With LDA+U, we obtain for Ba2AgO2F (space group R-3m) (remark: without LO-TO splitting) an ω_max(Γ) of 567 cm⁻¹. Calculations on PbGe3 (space group R-3m) (cell parameters taken from SnGe3) with GGA-PBEsol (remark: without LO-TO splitting) yield an ω_max(Γ) of 275 cm⁻¹. Calculations on GePb2Si2C4Sn (space group P1) with HSE06 yield a calculated energy gap of 1.2 eV. Measurements on ZnS (F-43m) find a band gap of 3.6 eV (β, 0 K). Calculations on zinc-blende ZnS with LDA yield a calculated energy gap of 2.2 eV. With GGA-PBEsol, we obtain for Al4N3P (space group Cm) (+1.5% shear, axes [010] and [100]) a calculated energy gap of 0.2 eV. With HSE06, we obtain for K2CaCl4 (space group C2/m) a lowest q = 0 optical phonon frequency ν_opt (minus sign if imaginary) of 66.27 cm⁻¹. With Stillinger-Weber (force field), we obtain for Hg4Se3S (space group Amm2) (-4.5% axial strain in the [010] direction) a lowest q = 0 optical phonon frequency ν_opt (minus sign if imaginary) of 13.51 cm⁻¹. Calculations on FrICl2 (space group R-3m) with GGA-PBEsol yield a static relative permittivity of 8.